Computed values

Mo_5 on clean TiC(100), no chemical reaction with the support; DFT-PBEsol (remark: the same calculation in r2SCAN+rVV10 missed its lab check); energy of the heaped or upright form less the flat-lying form: -0.23 eV
reaction RuCl2(CO)3* + Al* → RuCl(CO)3* + AlCl* on the Ru(0001) surface; r2SCAN+rVV10//rev-vdW-DF2 (remark: this method puts whole depositions too far uphill); reaction energy for separately adsorbed reactants and products: -1.11 eV
amorphous InGaZnO4 quenched at 270 K/ps, O atom (of a hydroxyl; neighbours Ga at 1.93 Å (which has 4 O), Zn at 2.00 Å (4 O), Ga at 2.29 Å (5 O); H at 0.968 Å; 0.97 Å from the defect) at interstitial H (charge +1; as a hydroxyl; nearest metals Ga at 2.5 Å, Zn at 2.5 Å, Ga at 2.7 Å, Ga at 3.4 Å and In at 3.4 Å); DFT-r2SCAN (remark: such values missed their lab check; a learned potential made the glass); ¹⁷O QCC (C_Q): -6.61 MHz; asymmetry parameter η of the electric field gradient tensor: 0.43
a 2-atom Co cluster on monolayer WSe2; r2SCAN+rVV10 (remark: this method missed its lab check; reactions weren't searched for, so a lower one may exist); energy of a surface-bond-breaking form relative to the ground-state intact form: -1.41 eV
gaseous Re(OH)2, name: dihydroxorhenium; ωB97X-D3(BJ) (remark: a ground state's spin is unsure); distance from central Re to ligand O: 1.873 Å; θ_O-Re-O: 165 degrees
the transition state of the gas-phase oxidative addition Ir(hfac)(CO)2 + H2 → IrH2(hfac)(CO)2, singlet path; hfac: hexafluoroacetylacetonate; ωB97X-D3(BJ); r_H–H (bond being broken): 0.91 Å; MBO(H–H) for the bond being broken: 0.59; Ir-H distance (shorter forming bond): 1.73 Å; Ir-H Mayer bond order (shorter forming bond): 0.43; Ir-H distance (longer forming bond): 1.80 Å; Ir-H Mayer bond order (longer forming bond): 0.35
non-crystalline SiOCN with 11 atom % H (represented by Si40O40N18C10H14), reaction Si-C + H2 → Si-H + H-C of one molecule with one Si-C bond, single representative site, bond length 1.84 Å, nearest neighbors 1 O, 2 N and 1 C for the attacked Si and 2 H and 2 Si for the leaving C, whose other bonds lie at 106°, 113° and 114° to the breaking bond; r2SCAN on r2SCAN+rVV10 geometries (remark: the same calculation in r2SCAN+rVV10 missed its lab check on reaction energies; the glass is a bond-switching model); ΔEr with respect to the isolated gas molecule and the empty glass host (exothermic if < 0): 1.73 eV
hydrogen-passivated silicon (110) surface, neutral Ge atom on Si's site, 1.25 nm² simulation cell; r2SCAN+rVV10 (remark: this method missed its lab check); ΔE_seg(L6→L1, the top layer), negative for favourable segregation: 0.12 eV; segregation energy from the sixth atomic layer to the second atomic layer, negative if favourable: 0.00 eV; segregation energy from the sixth atomic layer to the third atomic layer, negative if favourable: 0.00 eV; ΔE(6→4), negative when favorable: 0.00 eV
the sublimation 1/2 Zn2(C8H18NO)2(Et)2(s) → ZnC10H23NO(g) (C8H18NO has SMILES CC(CN(C)C)C(C)(C)[O-]), molecular crystal, space group P21/c, 2 formula units per primitive cell; r2SCAN-D4//rev-vdW-DF2 (remark: the same calculation in rev-vdW-DF2 missed its lab check on differences between like compounds); magnitude of the static lattice energy (vibrations neglected): 153.1 kJ/mol; sublimation enthalpy ΔH_sub at 298 K: 149.2 kJ/mol
o-hafnia (space group Pca2_1), K_i, at the energy minimum of the migration path; DFT-PBEsol (remark: a rival form or path lies close; not checked against measurements); lowest of the three principal elastic dipole components, charge +1, Fermi level pinned to the VBM (positive = lattice dilation): 15.0 eV; intermediate principal double-force moment of the defect (elastic dipole, positive = expansive), charge +1, Fermi level at the top of the valence band: 24.6 eV; P1 in the +1 charge state for EF = Ev (elastic dipole principal values ordered P1 ≥ P2 ≥ P3, positive for dilatation of the crystal): 32.1 eV
Al4Ca (space group I4/mmm), (111) top surface, current in that plane and perpendicular to [1-10], single crystal with fully diffuse surfaces; r2SCAN + a Boltzmann size-effect model (remark: not checked against measurements; its bulk resistivity comes from a calculation that missed its lab check); ρ_film (5 nm, 295 K): 90.4 micro-ohm cm; ρ_film (10 nm, 295 K): 68.7 micro-ohm cm; ρ_film (20 nm, 295 K): 57.1 micro-ohm cm
isolated neutral Sb–Cs diatomic system, lowest potential curve found, separated-atom asymptote set to zero; scalar-relativistic LDA (remark: not checked against measurements); pair interaction energy at an interatomic distance of 0.8 Å: 780.7 eV; pair interaction energy at an interatomic distance of 0.9 Å: 499.6 eV; pair interaction energy at an interatomic distance of 1 Å: 322.3 eV; pair interaction energy at an interatomic distance of 1.1 Å: 213.6 eV; pair interaction energy at an interatomic distance of 1.2 Å: 145.4 eV; pair interaction energy at an interatomic distance of 1.3 Å: 100.8 eV
amorphous SiO2 film surface with an areal OH density of 4.1/nm², reaction O-H* + MoCl5 → O-MoCl4* + HCl at a full inhibitor layer of trimethoxy(phenyl)silane (bound by SiPh(OMe)3 + H* → SiC8H11O2* + CH4O; 2.1 per nm²), 1.45 nm² surface unit cell, gas-phase pressure of 10 Pa; transition-state theory on r2SCAN+rVV10 (remark: not checked against measurements; an unconfirmed saddle; one patch of a glass that a learned potential made; the slab has a lower form; with estimated vibrations); log10(net TOF / s⁻¹) at 250 °C, without competing reactions: -2.2; log10(net TOF / s⁻¹) at 400 °C, without competing reactions: -2.0; log10(net TOF / s⁻¹) at 550 °C, without competing reactions: -1.7
the gas-phase dissociative ionization e⁻ + WClBr2 → WBr2⁺ + Cl + 2 e⁻; CCSD(T)//ωB97X-D3(BJ) (remark: not checked against measurements); minimum energy thermochemically required for the reaction at 0 K: 12.19 eV
Si(001)-(2×1):H with a single Ga atom directly beneath the reaction site, reaction H* + H* → H2(g) (recombinative desorption) at the two atoms of one dimer (Si-H and Si-H), 2.36 nm² simulation cell; HSE06-D3(BJ)//r2SCAN+rVV10 (remark: not checked against measurements; its electronic state is in doubt); reaction energy to the separated products: 1.26 eV; reaction energy to the adsorbed products, before desorption: 1.19 eV
WO3(C6H4O2)(H2O)²⁻ (aq), distorted octahedral, singlet, ligand bound by 2 phenolic O; ligand, in any protonation state: catecholate; B3LYP-D4/C-PCM with no outer waters; maximum harmonic frequency ω_max: 3834 cm^-1
gaseous (diethylamino)trimethylsilane (SiMe3(NEt2)), C atom (bonded to 3 H and C; one of 2 alike), free gas-phase molecule; r2SCAN on r2SCAN+rVV10 geometries; C Bader charge (ground state): 0.03 e; Bader charge of C with the core hole (hole charge included): -1.06 e
gas-phase reaction PH2(tBu) + H2O → PH2(OH) + isobutane; CCSD(T)//PBE0-D3(BJ) (remark: not checked against measurements; the barrier from the reactants' complex may be much higher); enthalpy of activation at 298 K (one step, relative to separated reactants): 305.0 kJ/mol
C DB backed by three Si atoms near the 4H-SiC(11-20)/SiO2 interface, 0.8 Å into the 4H-SiC from interface 2, total charge 0, reaction: C• + H2 → C-H + H; r2SCAN + harmonic transition-state theory (remark: one path at one site in one model; only H's modes are counted; no tunnelling; the same calculation in HSE06 missed its lab check); forward kinetic isotope effect, kH/kD, at 125 °C: 3.6; forward kinetic isotope effect, kH/kD, at 400 °C: 2.6; H/D KIE for the reverse step at 125 °C: 2.5; H/D KIE for the reverse step at 400 °C: 2.0
adsorbate layer of CHC on Si-terminated C54-type TiSi2(111), periodic surface cell of 1.36 square nanometres; rev-vdW-DF2 (remark: the surface itself rearranges); work function Φ at 4.4 nm⁻²: 4.23 eV; Δq_Bader per adsorbate (mean, negative for electron gain) at 4.4 nm⁻²: -2.26 e; work function Φ at 5.9 nm⁻²: 4.08 eV; Δq_Bader per adsorbate (mean, negative for electron gain) at 5.9 nm⁻²: -2.19 e; work function Φ at 7.3 nm⁻²: 3.96 eV; Δq_Bader per adsorbate (mean, negative for electron gain) at 7.3 nm⁻²: -2.25 e
clean (110) surface of GaAs, Cl atom (in Cl3Si; bonded to Si; one of 3 alike) of reacted SiCl4 (split into Cl3Si (on As) and Cl (on Ga)), surface coverage 0.74 nm⁻²; PBEsol ΔSCF on r2SCAN+rVV10 geometries (remark: not checked against measurements; other products may be lower); Cl 2p3/2 binding energy shift relative to Cl bonded to Si in gas-phase SiCl4: -1.79 eV
Cu self-diffusion along the coherent interface of Cu(111) with two sheets of h-BN, matched at 1:1 surface cells, rotated by 0°, BN strained by 0.7% and 0.7%; r2SCAN+rVV10 (remark: the same calculation in r2SCAN missed its lab check; an idealized interface); activation energy for Cu vacancy migration along [-101]: 0.61 eV; activation energy for Cu vacancy migration along [1-21]: 0.61 eV; Cu SIA migration energy along [-101]: 0.18 eV; Cu SIA migration energy along [1-21]: 0.18 eV
gas-phase reaction ZrCl3(OEt) → ZrCl2(OEt) + Cl; ωB97M-V//PBE0-D3(BJ) (remark: not checked against measurements); enthalpy of bond dissociation at 298 K: 485.5 kJ/mol; free energy change ΔG for the reaction at 298 K, 1 bar: 441 kJ/mol; free energy change ΔG for the reaction at 500 K, 1 bar: 410 kJ/mol; free energy change ΔG for the reaction at 700 K, 1 bar: 380 kJ/mol
Ru(0001) surface covered by disordered RuO2 with 3.8 OH/nm² (Ru native-oxide model), reaction MoCl5 → MoCl4* + Cl* at a full inhibitor layer of bis(dimethylamino)dimethylsilane (bound by SiMe2(NMe2)2 + H* → SiC4H12N* + C2H7N; 1.9 per nm²), 1.57 nm² surface unit cell, gas-phase pressure of 10 Pa; transition-state theory on rev-vdW-DF2//r2SCAN+rVV10 (remark: not checked against measurements; from a constrained structure, not a true saddle; its electronic state is in doubt; one patch of a glass that a learned potential made; other bonds change too; the adsorbed precursor is ionized, so this holds only at about one per cell; the product can fall back, so it assumes a further step that takes 1 s; with estimated vibrations); log10(net TOF / s⁻¹) at 250 °C, without competing reactions: -0.6; log10(net TOF / s⁻¹) at 400 °C, without competing reactions: -3.7; log10(net TOF / s⁻¹) at 550 °C, without competing reactions: -5.7